First-principles data

Within PBE+D3(BJ), K₃NaTe₂O₆ (#147) (-3.6% equibiaxial strain in (0001)) is found to have an electron effective mass m* of 1.15 m_0.
Al₂NP (#156) was studied in PET-OMAD-S (machine-learned potential), where its Voigt–Reuss–Hill shear modulus equals 45.37 GPa, its Hill-averaged Young's modulus equals 119.6 GPa, its elastic tensor component C11 equals 162.0 GPa, its elastic tensor component C12 equals 74.81 GPa, its elastic tensor component C13 equals 65.95 GPa and its elastic tensor component C33 equals 264.6 GPa.
Within PBE, Ba₂ScNbO₆ (#123) is found to have a formation energy of -3.07 eV/atom.
Nb₄SiCN₂ (#12) (+4.5% equibiaxial strain in (001)) was studied in SevenNet-0 (machine-learned potential), where its total energy per atom referenced to zero strain equals 45.09 meV per atom and its mean in-plane normal stress in the tension-positive convention equals 12.07 GPa.
Cu₃TeS₃Cl (#160) (-2.4% equibiaxial strain in (101̄0)) was studied in r²SCAN0, where its computed band gap equals 2.55 eV.
Within HSEsol, a sheet of SnSSe (remark: doubtful) is found to have an E_vac − E_VBM of 6.06 eV.
Within optB88-vdW, GaAlAsSb (P3m1) (-1% biaxial strain in the (0001) plane) is found to have a total energy per atom referenced to zero strain of 2.142 meV per atom and a mean in-plane normal stress in the tension-positive convention of -1.313 GPa.
Within r²SCAN+rVV10, PbCdTe₂ (#187) is found to have a formation energy of -0.23 eV/atom.
Cs₃K₃MnO₄ (#186) was studied in PBE+U, where its largest local magnetic moment (spin contribution) equals 4.500 μB.
Within rev-vdW-DF2, Mo₂SeTe₃ (#156) (biaxially strained by +2.4% in the (0001) plane, cell otherwise fixed) is found to have an electron effective mass m* of 0.75 m_0.
Within MACE-MPA-0 (machine-learned potential), BiTiO₃ (#160) is found to have a volume per atom of 13.1 A^3/atom.
HfSnSe₂Te₂ (#10) was studied in rVV10, where its average DOS within approximately ±0.2 eV of the Fermi level equals 0.433 states/eV per atom.
Within PBEsol, GeTaCSn (#156) is found to have a volume per atom of 17.9 A^3/atom.
Within RPBE, SrPbRu₂O₆ (#121) is found to have an average DOS within approximately ±0.2 eV of the Fermi level of 0.493 states/eV per atom, a spin polarization P close to the Fermi level of -30.39 % and a largest local magnetic moment (spin contribution) of 1.177 μB.
Within r2SCAN, In₃AlGa₂P₆ (#157) is found to have a m_h* (harmonic average over directions) of 0.283 m_0, a Voigt–Reuss–Hill shear modulus of 41.77 GPa, a Hill-averaged Young's modulus of 105.9 GPa, an elastic tensor component C11 of 133.9 GPa and an elastic tensor component C12 of 50.56 GPa.
Within PBEsol, VHf₂NbO₈ (#82) is found to have a volume per atom of 10.6 A^3/atom.